When Fd-3m ScNi2(111) on P-3m1 CaMg2Bi2(0001) is calculated with r2SCAN+rVV10 with HSE06 band edges (remark: this method failed a lab check: a barrier's change between two metals on one substrate), the hole barrier is -0.04 eV.
When Ba2MgAgAu (#129) is calculated with r2SCAN meta-GGA, the field gradient Vzz (Au) is 3.17 ×10²¹ V/m², the field gradient's asymmetry (Au) is 0.00, the quadrupole coupling size (Au) is 42.0 MHz and the highest NQR line (Au) is 21.0 MHz.
We ran r2SCAN meta-GGA on V4W2Al3 (#2) and found that its energy above hull is 104 meV/atom.
When Nb2Ir2GaSb (I-42d) is calculated with r2SCAN meta-GGA, the quadrupole coupling size (Ir) is 209 MHz and the highest NQR line (Ir) is 118 MHz.
When InGeIrO6 (#163) is calculated with r2SCAN shifted to the HSE06 gap, the refractive index at 589 nm (across c) is 0.16 and the refractive index at 589 nm (along c) is 1.08.
When Cs6PaO6 (#148) is calculated with HSE06 hybrid DFT, the calculated band gap is 0.47 eV.
We ran r2SCAN with spin–orbit coupling on Y3Mn4Ge4 (#71) and found that its orbital moments (spins along c, Mn) is 0.012 μB and its orbital moments (spins along b, Mn) is 0.010 μB.
When ZrMn6Sn4Ge2 (#191) is calculated with r2SCAN with spin–orbit coupling, the magnetic anisotropy constant is -0.17 MJ/m³ and the magnetic anisotropy energy is -0.040 meV per magnetic atom.
When Tm2Au2Sn (#136) is calculated with r2SCAN meta-GGA, the field gradient Vzz (Au) is 8.95 ×10²¹ V/m², the field gradient's asymmetry (Au) is 1, the quadrupole coupling size (Au) is 118 MHz and the highest NQR line (Au) is 68.2 MHz.
When the As self-interstitial in Sr3Al2As4 (#15) (at the allowed chemical potentials that minimize its formation energy) is calculated with r2SCAN+rVV10 with HSE06 band edges, the formation energy with Fermi level in mid gap is 1.02 eV.
We ran r2SCAN with spin–orbit coupling on Zr3VFe8 (#160) and found that its magnetic anisotropy constant is 0.52 MJ/m³, its magnetic anisotropy energy is 0.063 meV per magnetic atom, its magnetic anisotropy field is 1.5 T, its magnetic hardness parameter is 0.92 and its bound on the energy product is 156 kJ/m³.
We ran r2SCAN with spin–orbit coupling on electron transport in D023 hafnium trialuminide (remark: The undoped crystal's own electrons and holes change the coefficient by 10 μV/K or more up to 10²¹ per cm³ at 300 K, up to 10²¹ at 600 K and up to 10²¹ at 900 K, and the second set's often at heavier doping and lower temperature too. Those values, of which some even have their sign reversed, hang on the overlap, and on giving electrons and holes the same relaxation time) and found that its highest power factor over relaxation time (600 K) is 0.014 ×10¹⁰ W/(m K² s).
When Ba on Mg's site in Ba3MgNb2O9 (P-3m1) (in the growth that favours it most) is calculated with r2SCAN with HSE06 band edges, the formation energy with Fermi level at valence band top (charge 0) is 2.98 eV.
When Ta2V3Fe (R-3m) is calculated with r2SCAN meta-GGA, the Curie Weiss temperature is 50 K.
We ran r2SCAN with spin–orbit coupling on hole carriers in orthorhombic bismuth triborate and found that its Seebeck coefficient at 600 K (doping 1e+18 per cm³) is 785 μV/K, its Seebeck coefficient at 600 K (doping 1e+19 per cm³) is 587 μV/K, its Seebeck coefficient at 600 K (doping 1e+20 per cm³) is 389 μV/K and its Seebeck coefficient at 600 K (doping 1e+21 per cm³) is 197 μV/K.
We ran r2SCAN+rVV10 on NbVCTe2 (#156) and found that its universal anisotropy index is 2.6.
When the lanthanum monogermanide/InGaP2(001) contact is calculated with r2SCAN meta-GGA, the interface energy is -0.64 J/m².
When Sn4GeTe4Se (#160) is calculated with HSE06 with spin–orbit coupling, the undoped Seebeck coefficient (a, 600 K) is 15 μV/K, the undoped Seebeck coefficient (a, 900 K) is 4 μV/K, the undoped Seebeck coefficient (c, 300 K) is -332 μV/K, the undoped Seebeck coefficient (c, 600 K) is -262 μV/K and the undoped Seebeck coefficient (c, 900 K) is -168 μV/K.
When Mn substituting for W in YWN3 (#11) is calculated with r2SCAN with HSE06 band edges (remark: further charges may be stable), the classical barrier to nonradiative capture (electron capture at charge 0) is 0.15 eV.
When PtSn2 on InGaAs2(001) is calculated with r2SCAN with HSE06 band edges (remark: this method failed its lab check), the electron barrier is -0.01 eV and the hole barrier is 0.53 eV.
When Lu6IrO12 (#148) is calculated with r2SCAN meta-GGA, the quadrupole coupling size (Ir) is 164 MHz and the highest NQR line (Ir) is 81.9 MHz.
When La2Mn3IrSi4 (#115) is calculated with r2SCAN meta-GGA, the quadrupole coupling size (Ir) is 78.3 MHz and the highest NQR line (Ir) is 39.1 MHz.
When YTiGe (#139) is calculated with DFT (PBEsol), the current weighted mean free path at 300 K is 2.7 nm and the currents spin polarisation towards the majority is 46 %.
We ran r2SCAN with spin–orbit coupling on TlMnAs3S6 (P31c) and found that its orbital moments (spins along c, Mn) is 0.004 μB and its orbital moments (spins along a, Mn) is 0.005 μB.